Calculated properties

Compound; Case; Theory; Remark; Energy of the transition state relative to the gas-phase reactant [eV]
dissociation of adsorbed BH3 into BH2* and H* on Rh(211) bearing 1.7 hexafluoroacetylacetonate per nm²; 1.78 nm² cell, hfac: hexafluoroacetylacetonate; rev-vdW-DF2; "this method missed its lab check on clean surfaces' barriers; the layer has a lower arrangement that the search missed; the search may have missed a lower arrangement of the layer; any barrier to entering the layer is left out"; -2.44
RuF5(ads) → RuF4(ads) + F(ads) on Ru(0001) at a Si precoverage of 11.8 nm⁻²; 1.02 nm² cell; optB88-vdW//rev-vdW-DF2; "the same calculation in rev-vdW-DF2 missed its lab check on clean surfaces' barriers; the layer has a lower arrangement that the search missed; an earlier saddle may be higher; a reactant or product has no intact minimum; further bonds break past the saddle"; -4.71
SiCl3I* → SiCl2I* + Cl* on the Si/Ti-terminated C54-TiSi2(131) surface (lattice parameters a < b < c); -; r2SCAN+rVV10//rev-vdW-DF2; "the same calculation in rev-vdW-DF2 missed its lab check; it probably has a faster way to split; further bonds break past the saddle"; -1.99
reaction Ir(C2H4)2(Cp)* → Ir(cyclo[CCHCHCHCH])(C2H4)2* + H* on Ir(111) precovered with 1.9 (Cp) per nm²; 1.61 nm² cell; rev-vdW-DF2; "this method missed its lab check on clean surfaces' barriers; the layer has a lower arrangement that the search missed; the barrier may be too high, as the path starts above the reactants' lowest state; any barrier to entering the layer is left out"; -0.58